Simulation summary

A F substitutional on O (site 2 of 2) in SrNi4O8 (R-3m, no. 166) (1 out of 16) was studied in DFT-PBEsol, where its lattice constant a equals 5.650 Å, its lattice constant c equals 17.62 Å, its mean distance from the doped site to its 3 nearest neighbours equals 2.217 Å and its change in volume per atom equals 0.223 %.